the aqueous cleavage of the Ge-H bond of Ge(GeH3)2(OH)-H (a cluster model of germanium) by HF2⁻ (3 further explicit waters, etchant at 1 mol/L, associative path) was studied in LC-ωPBE-D3(BJ)/SMD//B3LYP-D4 (remark: this method missed its lab check), where its free energy of the pre-reaction complex with respect to the isolated reactants at 25 °C equals 27.6 kJ/mol, its Gibbs free energy change for forming the intermediate adduct from the separated reactants at 25 °C equals 40.8 kJ/mol, its free energy of the Ge–H cleavage/H-transfer transition state TS2 at 25 °C relative to the reactants at infinite separation equals 125.6 kJ/mol and its ΔG(separated reactants → product complex) at 25 °C equals 8.9 kJ/mol.
An In atom (bonded to 5 O; to 4 O without the defect; 3.19 Å from the defect) at an O vacancy holding two H (charge +2; as one H on metal and a hydroxyl; the missing O was bonded to 3 In; nearest metals In at 1.8 Å, In at 2.3 Å, In at 2.3 Å, In at 3.2 Å and In at 3.6 Å) in amorphous In-Ga-Zn oxide (In:Ga:Zn = 10:1:1) was studied in r²SCAN (remark: such values missed their lab check, which had only other elements; a learned potential made the glass), where its indium-115 quadrupolar coupling C_Q equals 202 MHz and its quadrupolar asymmetry equals 0.46.
The reaction SiCl3CH3(g) → SiCl2CH3* + Cl* (dissociative adsorption; SiCl2CH3 goes to the C atom and Cl to the Si atom) at an atom of a step's edge and a top atom bonded to it (bare C and bare Si) on bilayer-stepped 4H-SiC(0001), otherwise H-saturated (2.62 nm² slab cell) was studied in RPBE//r²SCAN+rVV10 (remark: r2SCAN+rVV10 missed its lab check on barriers), where its forward reaction barrier from the adsorbed state equals 0.63 eV, its saddle-point energy relative to the separated reactants equals 0.78 eV, its activation energy for the back reaction equals 1.26 eV and its maximum uphill energy along the reaction pathway, from any state to any later one equals 0.78 eV.
the Si_Ti defect in an MIM stack of orthorhombic Hf0.5Zr0.5O2 between TiN(111) electrodes with an excess of 5.6 O/nm² (at interface 1, in the electrode monolayer next to the oxide, with 3 N–defect and 3 O–defect bonds, 6.3×10¹³ cm⁻²) was studied in GGA-PBEsol (remark: one site in one model; the oxide holds a little charge at the Fermi level; only its sign was checked against measurements), where its shift of the metal/oxide barrier for electrons (positive toward higher effective work function) equals -0.02 eV.